Calculated properties

We ran PET-OMat-S (machine-learned potential) on MoNi5 (P-62m, #189) and found that its elastic tensor component C44 is 63.50 GPa, its isotropic Poisson ratio (VRH) is 0.334, its v_L (polycrystal) is 5.865 km s⁻¹, its polycrystalline transverse sound velocity is 2.930 km s⁻¹ and its Debye temperature from elastic constants is 433.9 K.
We ran PET-MAD-S 1.6 (machine-learned potential) on TaV4 (I4/m, #87) and found that its elastic tensor component C44 is 18.69 GPa, its maximum zone-centre phonon frequency ω_max of the modelled cell is 232.2 1/cm, its isotropic Poisson ratio (VRH) is 0.410, its v_L (polycrystal) is 4.576 km s⁻¹, its polycrystalline transverse sound velocity is 1.790 km s⁻¹ and its Debye temperature from elastic constants is 247.0 K.
We ran MACE-MPA-0 (machine-learned potential) on YScSi (I4/mmm, #139) and found that its elastic tensor component C44 is 49.46 GPa, its isotropic Poisson ratio (VRH) is 0.222, its v_L (polycrystal) is 5.923 km s⁻¹, its polycrystalline transverse sound velocity is 3.542 km s⁻¹ and its Debye temperature from elastic constants is 411.2 K.
When ScPdSn (P63mc) is calculated with PET-MAD-S 1.6 (machine-learned potential), the elastic tensor component C44 is 40.95 GPa, the isotropic Poisson ratio (VRH) is 0.313, the v_L (polycrystal) is 4.279 km s⁻¹, the polycrystalline transverse sound velocity is 2.232 km s⁻¹ and the Debye temperature from elastic constants is 273.9 K.
When MgYFe4 (F-43m) is calculated with HSE06, the elastic tensor component C44 is 58.11 GPa, the maximum local spin moment is 3.012 μ_B, the isotropic Poisson ratio (VRH) is 0.247, the v_L (polycrystal) is 5.138 km s⁻¹, the polycrystalline transverse sound velocity is 2.977 km s⁻¹ and the Debye temperature from elastic constants is 384.4 K.
When InTiGa2 (P4/mmm, #123) is calculated with GGA-PBEsol, the elastic tensor component C44 is 32.09 GPa.
We ran PET-OMat-S (machine-learned potential) on ScTiCu4Al2 (P4/mmm, #123) and found that its elastic tensor component C44 is 81.22 GPa, its isotropic Poisson ratio (VRH) is 0.305, its v_L (polycrystal) is 5.692 km s⁻¹, its polycrystalline transverse sound velocity is 3.015 km s⁻¹ and its Debye temperature from elastic constants is 413.9 K.
When SrPtSn2Si (I4mm, #107) is calculated with PET-OMat-S (machine-learned potential), the elastic tensor component C44 is 33.54 GPa, the isotropic Poisson ratio (VRH) is 0.331, the v_L (polycrystal) is 3.680 km s⁻¹, the polycrystalline transverse sound velocity is 1.850 km s⁻¹ and the Debye temperature from elastic constants is 214.5 K.
When SnGe4SSe4 (R3m) is calculated with SevenNet-l3i5 (machine-learned potential), the elastic tensor component C44 is 17.42 GPa, the isotropic Poisson ratio (VRH) is 0.306, the v_L (polycrystal) is 3.197 km s⁻¹, the polycrystalline transverse sound velocity is 1.691 km s⁻¹ and the Debye temperature from elastic constants is 193.7 K.
We ran PET-OMAD-S+D3(BJ) (machine-learned potential) on In4NPAs2 (I-4, #82) and found that its elastic tensor component C44 is 43.63 GPa, its isotropic Poisson ratio (VRH) is 0.316, its empirically estimated Vickers hardness is 4.720 GPa, its v_L (polycrystal) is 4.445 km s⁻¹, its polycrystalline transverse sound velocity is 2.305 km s⁻¹ and its Debye temperature from elastic constants is 269.8 K.
When Cs2Rb2OAt2 (I4/mmm, #139) is calculated with PET-MAD-S 1.6+D3(BJ) (machine-learned potential), the elastic tensor component C44 is 4.27 GPa and the isotropic Poisson ratio (VRH) is 0.254.
We ran SevenNet-l3i5 (machine-learned potential) on Li2MgPbSe4 (I-4) and found that its elastic tensor component C44 is 14.71 GPa, its isotropic Poisson ratio (VRH) is 0.324, its v_L (polycrystal) is 3.132 km s⁻¹, its polycrystalline transverse sound velocity is 1.599 km s⁻¹ and its Debye temperature from elastic constants is 176.5 K.